Simulation summary

We ran PBE+D3 on GaAlP2 [P3m1, #156] and found that its electron band mass is 0.36 m0.

When Pb2TiSnO6 [Amm2, #38] (shear strain of +2.4% between the [010] and [001] directions) is calculated with TPSS (remark: doubtful: the cells may differ in a second way, such as a distortion that only some of them made, so their differences needn't come from the stated change), the electron band mass is 0.36 m0.

We ran LDA on In2GaAl4P7 [Imm2, #44] ((001)-plane biaxial strain: +1%) and found that its electron band mass is 0.40 m0.

When Ba4Zr3TiO12 [P4/mmm, #123] is calculated with r2SCAN, the electron band mass is 0.78 m0.

We ran LDA on rutile SnO2 [P42/mnm, #136] (biaxially strained by +1.5% in the (001) plane, cell otherwise fixed) and found that its electron band mass is 0.14 m0. Experiment gives unstrained SnO2 (P42/mnm) an electron mass of 0.3 m_e (density-of-states).

We ran PBEsol on Cd3SeTe2 [I-4m2] and found that its electron band mass is 0.05 m0.

We ran PW91 on K2NiF6 [Fm-3m, #225] (constrained to the Rb2NiF6 lattice) and found that its electron band mass is 3.77 m0.

When zinc-blende GaN [F-43m, #216] (at 3 gigapascals) is calculated with PBEsol, the electron band mass is 0.16 m0. In experiments on GaN (zincblende, F-43m) at ambient pressure, the electron mass is 0.15 m_e (band edge).

We ran r2SCAN on Pb5STe4 [I4/mmm, #139] ((001)-plane biaxial strain: +1%) and found that its electron band mass is 0.23 m0.

We ran PBE+D3(BJ) on In4Ga4SSe7 [P3m1, #156] ((0001)-plane biaxial strain: -1.5%) and found that its electron band mass is 0.12 m0.

When SiO2 [Pccn, #56] (biaxially strained by +3% in the (100) plane, cell otherwise fixed) is calculated with PBEsol, the electron band mass is 0.51 m0. Measurements on SiO2 (amorphous) find an electron mass of 0.5 m_e (film, tunnelling effective mass, thermally grown thin oxide, Fowler-Nordheim tunnelling).

When inverse spinel Cd2SnO4 [Imma, #74] is calculated with PBE (remark: doubtful: the gap is so narrow that the bands may be inverted), the electron band mass is 0.16 m0. When Cd2SnO4 (phase not stated) is measured, the electron mass is 0.22 m_e (film, 2.8e+20 carriers per cm³, degenerate n-type, varies with carrier density).

When In2Ga2N3F3 [R3, #146] is calculated with LDA, the electron band mass is 0.17 m0.

When Sn2BiTaO6 [Pmm2] is calculated with LAK, the electron band mass is 0.67 m0.

When CdAl4O7 [C2/c] (-1.2% uniaxial strain along [100]) is calculated with PBEsol, the electron band mass is 0.39 m0.

We ran PBEsol on Cd2SnGeO6 [R3, #146] and found that its electron band mass is 0.19 m0.